Formula  Symmetry  Case  Method  Remark  Result  expt.
TaSiC2  P-4m2  -  DFT-PBE  -  density of states within about 0.2 eV of the Fermi energy 0.526 states/eV per atom; average electron speed at the Fermi level 4.040 10⁵ m/s  -
RuO2  P42/mnm  +0.5% uniaxial strain along [110]  DFT-r2SCAN  -  density of states within about 0.2 eV of the Fermi energy 0.491 states/eV per atom; direction-averaged ω_p 3.452 eV; orientationally averaged ρλ figure of merit 13.76 10⁻¹⁶ Ω m²; strain energy per atom 0.364 meV/atom; tension-positive uniaxial stress 2.279 GPa  unstrained RuO2 (P42/mnm): plasma energy = 5.22 eV (Drude term of Drude-Lorentz fit, bulk)
hexagonal silver oxide  -  -  DFT-PBE  -  density of states within about 0.2 eV of the Fermi energy 0.661 states/eV per atom; average electron speed at the Fermi level 3.449 10⁵ m/s  -
L12 LaPd3  Pm-3m  -1.2% biaxial strain in the (001) plane  DFT-PBE  doubtful  density of states within about 0.2 eV of the Fermi energy 0.245 states/eV per atom  -
Ga2CS  P6_3/mmc  same cell size and shape as Ti2CS  DFT (LDA)  -  density of states within about 0.2 eV of the Fermi energy 0.229 states/eV per atom  -
CsCl-type CaTl  -  -  vdW-DF  -  density of states within about 0.2 eV of the Fermi energy 0.543 states/eV per atom; average electron speed at the Fermi level 8.805 10⁵ m/s  -
CsCl-type RuTi  -  -  PW91  -  density of states within about 0.2 eV of the Fermi energy 0.264 states/eV per atom; average electron speed at the Fermi level 7.122 10⁵ m/s; direction-averaged ω_p 4.784 eV; orientationally averaged ρλ figure of merit 15.05 10⁻¹⁶ Ω m²  -
B2 ScRu  -  -  DFT-PBEsol  -  density of states within about 0.2 eV of the Fermi energy 0.926 states/eV per atom; direction-averaged ω_p 7.547 eV; orientationally averaged ρλ figure of merit 6.200 10⁻¹⁶ Ω m²  -
L12 AuCu3  -  -  DFT-PBE  -  density of states within about 0.2 eV of the Fermi energy 0.299 states/eV per atom  -
zinc selenide  Fm-3m  -  DFT-r2SCAN  doubtful  density of states within about 0.2 eV of the Fermi energy 0.179 states/eV per atom  -
WAlN2  P3m1  -  optB86b-vdW  -  density of states within about 0.2 eV of the Fermi energy 0.680 states/eV per atom; average electron speed at the Fermi level 2.400 10⁵ m/s  -
PbBe2P2  P-3m1  -  optB88-vdW  -  density of states within about 0.2 eV of the Fermi energy 0.189 states/eV per atom  -
SrNi2As2  I4/mmm  -  DFT-r2SCAN  doubtful: it relaxed to a cell whose proportions differ from the given one's by over 8%  density of states within about 0.2 eV of the Fermi energy 0.620 states/eV per atom  -
γ-ZrH  P42/mmc  +2.25% shear strain between [001] and [100]  DFT-r2SCAN  -  density of states within about 0.2 eV of the Fermi energy 0.443 states/eV per atom; average electron speed at the Fermi level 3.429 10⁵ m/s; direction-averaged ω_p 3.892 eV; orientationally averaged ρλ figure of merit 14.25 10⁻¹⁶ Ω m²; strain energy per atom 1.308 meV/atom; σ_shear 1.450 GPa  -
W5Nb3  R32  -  DFT-r2SCAN  -  density of states within about 0.2 eV of the Fermi energy 0.740 states/eV per atom; Hill-averaged shear modulus G_H 73.76 GPa; Young's modulus E in the Hill approximation 201.9 GPa; single-crystal elastic constant C11 349.6 GPa; single-crystal elastic constant C12 193.6 GPa; single-crystal elastic constant C13 226.6 GPa  -
rock-salt hafnium nitride  Fm-3m  pressure: 3 GPa  PBE+SOC  -  density of states within about 0.2 eV of the Fermi energy 0.298 states/eV per atom; average electron speed at the Fermi level 10.84 10⁵ m/s  -
D022 TaAl3  I4/mmm  -  DFT (LDA)  -  density of states within about 0.2 eV of the Fermi energy 0.147 states/eV per atom  -
ZrTe  P-6m2  -2.4% uniaxial strain along [0001]  DFT-PBE  -  density of states within about 0.2 eV of the Fermi energy 0.176 states/eV per atom; average electron speed at the Fermi level 2.829 10⁵ m/s; strain energy per atom 5.598 meV/atom; tension-positive uniaxial stress -2.980 GPa  -
TaMoN  P3m1  -  DFT-r2SCAN  -  density of states within about 0.2 eV of the Fermi energy 0.593 states/eV per atom; average electron speed at the Fermi level 5.805 10⁵ m/s; Hill-averaged shear modulus G_H 91.15 GPa; Young's modulus E in the Hill approximation 247.2 GPa; single-crystal elastic constant C11 408.1 GPa; single-crystal elastic constant C12 158.3 GPa  -
AgCuAl  P3m1  -  LDA+SOC  -  density of states within about 0.2 eV of the Fermi energy 0.318 states/eV per atom; average electron speed at the Fermi level 8.967 10⁵ m/s  -
TiTaAg2  P-6m2  -  r2SCAN+SOC  doubtful: the average over energy may be far from the value at the Fermi level itself, and can even change the other way  density of states within about 0.2 eV of the Fermi energy 0.953 states/eV per atom  -
HfF2  I4/mmm  -  AM05  -  density of states within about 0.2 eV of the Fermi energy 0.540 states/eV per atom; average electron speed at the Fermi level 3.734 10⁵ m/s  -
platinum monogermanide  P6_3/mmc  -  DFT-r2SCAN  -  density of states within about 0.2 eV of the Fermi energy 0.408 states/eV per atom; average electron speed at the Fermi level 8.357 10⁵ m/s  -
MoHfC2  P-3m1  -  DFT-PBE  -  density of states within about 0.2 eV of the Fermi energy 0.390 states/eV per atom; average electron speed at the Fermi level 3.352 10⁵ m/s  -
hcp Y  P63/mmc  -  DFT-r2SCAN  -  density of states within about 0.2 eV of the Fermi energy 1.867 states/eV per atom; average electron speed at the Fermi level 2.822 10⁵ m/s; direction-averaged ω_p 3.925 eV; in-plane Drude plasma frequency 3.228 eV; c-axis Drude plasma frequency 5.037 eV; orientationally averaged ρλ figure of merit 10.76 10⁻¹⁶ Ω m²  -
NiCu2Zn  P4/mmm  -  LDA (VWN)  -  density of states within about 0.2 eV of the Fermi energy 0.274 states/eV per atom; average electron speed at the Fermi level 6.672 10⁵ m/s  -
white tin (tin)  -  +0.8% equibiaxial strain in (001)  DFT-PBE  -  density of states within about 0.2 eV of the Fermi energy 0.472 states/eV per atom; average electron speed at the Fermi level 12.96 10⁵ m/s  -
InBAs2  R3m  same cell size and shape as GaBAs2  LAK  -  density of states within about 0.2 eV of the Fermi energy 0.051 states/eV per atom  -
B2 HfRu  -  -  DFT-PBEsol  -  density of states within about 0.2 eV of the Fermi energy 0.214 states/eV per atom; average electron speed at the Fermi level 6.685 10⁵ m/s; Hill-averaged shear modulus G_H 105.5 GPa; Young's modulus E in the Hill approximation 272.1 GPa; single-crystal elastic constant C11 407.7 GPa; single-crystal elastic constant C12 120.1 GPa  -
NbTa3  P4/mmm  same cell size and shape as NbMo3  WC  -  density of states within about 0.2 eV of the Fermi energy 1.245 states/eV per atom; average electron speed at the Fermi level 5.757 10⁵ m/s  -
L1₁-ordered PtCu  -  pressure: 15 GPa  DFT-PBE  doubtful  density of states within about 0.2 eV of the Fermi energy 0.387 states/eV per atom  -
rock-salt LaTe  Fm-3m  at 4.5 GPa  WC  -  density of states within about 0.2 eV of the Fermi energy 0.630 states/eV per atom; average electron speed at the Fermi level 6.957 10⁵ m/s; direction-averaged ω_p 5.246 eV; orientationally averaged ρλ figure of merit 13.12 10⁻¹⁶ Ω m²  -